Computed values

When a 2D sheet of BiSbSeTe2 (R3m) (layer number N = 1) is calculated with PBE+D3(BJ), the cleavage energy is 0.4 J/m².
We ran PBE+D3(BJ) on a 2D sheet of Al2SeS (R3m) (2-layer-thick film) and found that its cleavage energy is 0.3 J/m².
We ran PET-MAD-S 1.6+D3(BJ) (machine-learned potential) on a sheet of β-GaSe (P63/mmc) (1 layer) and found that its cleavage energy is 0.3 J/m².
When a 2D sheet of Bi2Sb2SeTe5 (C2/m) (layer number N = 1) is calculated with PBE+D3(BJ), the cleavage energy is 0.4 J/m².
We ran PBE+D3(BJ) on a 2D sheet of 1T-SnSSe (2-layer-thick film) and found that its cleavage energy is 0.4 J/m².
When a 2D sheet of Td-tantalum iridium telluride (2-layer-thick film) is calculated with PET-MAD-S 1.6+D3(BJ) (machine-learned potential), the cleavage energy is 0.4 J/m².
We ran PET-OMat-S+D3(BJ) (machine-learned potential) on a sheet of 3R-MoSe2 (R3m) (1 layer) and found that its cleavage energy is 0.5 J/m².
We ran PBE+D3(BJ) on a 2D sheet of NiNb2S5 (Cmcm) (layer number N = 1) and found that its cleavage energy is 0.5 J/m².
We ran PBE+D3(BJ) on a 2D sheet of GeCr2SiTe6 (R3) (layer number N = 1) and found that its cleavage energy is 0.4 J/m².
When a 2D sheet of MoSeTe (P-3m1) (layer number N = 1) is calculated with PET-MAD-S 1.6+D3(BJ) (machine-learned potential), the cleavage energy is 0.4 J/m².
When a sheet of BN (P-6m2) (3 layers) is calculated with DFT (LDA), the cleavage energy is 0.2 J/m².
When a 2D sheet of HfSSe (P63mc) (2-layer-thick film) is calculated with PBE+D3(BJ), the cleavage energy is 0.4 J/m².
When a 2D sheet of SmSI-type hafnium nitride chloride (layer number N = 1) is calculated with PBE+D3(BJ), the cleavage energy is 0.3 J/m².
We ran MACE-MPA-0 (machine-learned potential) on a 2D sheet of BiSbTe3 (P2/m) (layer number N = 1) (remark: doubtful: it includes the strain energy of another functional's geometry) and found that its cleavage energy is 0.0 J/m².
When a 2D sheet of Mo2SSe3 (Pmn21) (layer number N = 1) is calculated with rev-vdW-DF2, the cleavage energy is 0.4 J/m².
When a 2D sheet of 3R-niobium disulfide (R3m) (2-layer-thick film) is calculated with PBE+D3(BJ), the cleavage energy is 0.6 J/m².
We ran r²SCAN+D3(BJ) on a 2D sheet of silicon disulfide (SiS2) (P42/nmc) (3-layer-thick film) and found that its cleavage energy is 0.3 J/m².
When a 2D sheet of CdSnI3Br (Cm) (layer number N = 1) is calculated with DFT (LDA), the cleavage energy is 0.2 J/m².
When a 2D sheet of HfSeTe (P3m1) (4-layer-thick film) is calculated with PBE+D3(BJ), the cleavage energy is 0.5 J/m².
We ran PBE+D3(BJ) on a 2D sheet of claudetite (arsenic trioxide) (P21/c) (2-layer-thick film) and found that its cleavage energy is 0.3 J/m².
When a sheet of alpha-TiNBr (Pmmn) (2 layers) is calculated with PBE+D3(BJ), the cleavage energy is 0.3 J/m².
We ran PET-OMAD-S+D3(BJ) (machine-learned potential) on a 2D sheet of 6H-cadmium iodide (P3m1) (4-layer-thick film) and found that its cleavage energy is 0.4 J/m².
When a 2D sheet of 2H-tungsten ditelluride (3-layer-thick film) is calculated with rVV10, the cleavage energy is 0.5 J/m².
We ran r²SCAN+D3(BJ) on a 2D sheet of In2TeSe (P63mc) (layer number N = 1) and found that its cleavage energy is 0.2 J/m².